{"compound": "LaFe2Ge2", "space_group": "I4/mmm", "system": "(001) surface plane", "method": "r2SCAN meta-GGA", "specific surface energy [J/m^2]": 1.33}
{"compound": "Fe3Ni", "space_group": "Cmmm", "system": "(100) surface plane", "method": "r2SCAN meta-GGA", "specific surface energy [J/m^2]": 2.44}
{"compound": "Sr2Ag2Al", "space_group": "Fdd2", "system": "(111) surface plane", "method": "DFT (PBEsol)", "specific surface energy [J/m^2]": 0.69}
{"compound": "half-Heusler LiMgSb", "space_group": "F-43m", "system": "(331) surface plane", "method": "r2SCAN meta-GGA", "specific surface energy [J/m^2]": 0.56}
{"compound": "AlB2-type MoB2", "system": "(11-22) surface plane", "method": "r2SCAN meta-GGA", "specific surface energy [J/m^2]": 1.08}
{"compound": "NiAs-type TiSb", "system": "(11-23) surface plane", "method": "r2SCAN meta-GGA", "specific surface energy [J/m^2]": 1.17}
{"compound": "Cs2SnP2", "space_group": "Ibam", "system": "(010) surface plane", "method": "r²SCAN+rVV10", "specific surface energy [J/m^2]": 0.22}
{"compound": "CuMgInTe3", "space_group": "C2221", "system": "(011) surface plane", "method": "r²SCAN+rVV10", "specific surface energy [J/m^2]": 0.46}
{"compound": "Cs3Bi2I6Cl3", "space_group": "P-3m1", "system": "(10-10) surface plane", "method": "r²SCAN+rVV10", "specific surface energy [J/m^2]": 0.17}
{"compound": "Bi8In3Nb4MoO28", "space_group": "P1", "system": "(010) surface plane", "method": "r2SCAN meta-GGA", "specific surface energy [J/m^2]": 0.85}
{"compound": "kesterite Ag2ZnGeSe4", "system": "(103) surface plane", "method": "r²SCAN+rVV10", "specific surface energy [J/m^2]": 0.55}
{"compound": "bridgmanite (MgSiO3)", "space_group": "Pnma", "system": "(140) surface", "method": "r2SCAN meta-GGA", "specific surface energy [J/m^2]": 1.16}
{"compound": "Mn2Fe3Ge", "space_group": "I41/amd", "system": "(112) surface plane", "method": "r2SCAN meta-GGA", "specific surface energy [J/m^2]": 1.85}
{"compound": "Li4Sn3S8", "space_group": "R-3m", "system": "(01-15) surface plane", "method": "r2SCAN meta-GGA", "specific surface energy [J/m^2]": 0.42}
{"compound": "Mg3AuAl4(HPO4)4(PO4)4·8H2O", "space_group": "P1", "system": "(100) surface plane", "method": "r2SCAN meta-GGA", "remark": "may be polar", "specific surface energy [J/m^2]": 0.70}
{"compound": "Sr2Ga2O5", "space_group": "Pbca", "system": "(100) surface plane", "method": "r2SCAN meta-GGA", "specific surface energy [J/m^2]": 1.00}
{"compound": "Rb2Zn3S4", "space_group": "Ibam", "system": "(123) surface", "method": "r2SCAN meta-GGA", "specific surface energy [J/m^2]": 0.35}
{"compound": "Ba2MgF6", "space_group": "I4/mmm", "system": "(100) surface plane", "method": "r2SCAN meta-GGA", "specific surface energy [J/m^2]": 0.61}
{"compound": "WIr2", "space_group": "Immm", "system": "(110) surface plane", "method": "r2SCAN meta-GGA", "specific surface energy [J/m^2]": 2.65}
{"compound": "ZnGaPbSb3", "space_group": "Imm2", "system": "(105) surface", "method": "r²SCAN+rVV10", "specific surface energy [J/m^2]": 0.56}
{"compound": "Mg2Ni3Si Laves phase", "system": "(10-14) surface plane, treated as non-magnetic", "method": "r2SCAN meta-GGA", "specific surface energy [J/m^2]": 1.97}
{"compound": "Y17Ir6SbO36", "space_group": "P1", "system": "(100) surface plane", "method": "r2SCAN meta-GGA", "remark": "may be polar", "specific surface energy [J/m^2]": 1.36}
{"compound": "Hf2AuAl3", "space_group": "R-3m", "system": "(02-21) surface plane", "method": "r2SCAN meta-GGA", "specific surface energy [J/m^2]": 1.80}
{"compound": "Ag4ZnGa", "space_group": "Pnma", "system": "(100) surface plane", "method": "RPBE", "specific surface energy [J/m^2]": 0.65}